First-principles data

- gaseous InMe2(GeH3), name: (germyl)dimethylindium: ωB97X-D3(BJ) ZPVE 2.553 eV
- gaseous Mo(NtBu)H⁻, triplet, anion of: (tert-butylimido)hydridomolybdenum: ωB97X-D3(BJ) (remark: a ground state's spin is unsure) ZPVE 3.560 eV